{"compound": "scandium(III) iodide (ScI3)", "space_group": "R-3, No. 148", "system": "at 300 K", "method": "r2SCAN+rVV10", "heat-carrier mean free path (median) [nm]": 15, "v_median of heat-carrying phonons [km/s]": 1.3, "median lifetime of heat-carrying phonons [ps]": 11}